First-principles data

DFT-PBE run on rhombohedral Sr₂CoSbO₆ (R3̄), spin-paired calculation finished: density = 6.13 g/cm³, cohesive energy = 4.86 eV/atom
DFT-PBE run on tetragonal NaCdAs (P4/nmm) finished: density = 4.79 g/cm³, energy above competing phases = 21 meV/atom, cohesive energy = 1.97 eV/atom, states at Fermi level = 0.00 per eV per atom